A neutral vanadium-on-Rh antisite in Hf2RhV3 (R-3m) (pure-element reservoirs, 24-atom supercell) was studied in PET-OMat-S (machine-learned potential), where its formation enthalpy equals 1.85 eV.

Within r²SCAN+rVV10, the neutral point defect V_Se (4-fold site) in CrRh2Se4 (P-1) (pure-element reservoirs, 28-atom supercell) (remark: doubtful: it includes the strain energy of another functional's geometry) is found to have a formation enthalpy of 2.57 eV.